formula & symmetry & case & functional & configuration coordinate displacement ΔQ for the +2/+1 transition [amu^½ Å] & ΔR_max between charge states +2 and +1 [Å] \\
\hline
α-aluminium oxide & R-3c & Au(Al), net spin 0 μB at charge +2 and 1 μB at charge +1 & hybrid DFT (HSE06) & 1.55 & 0.16 \\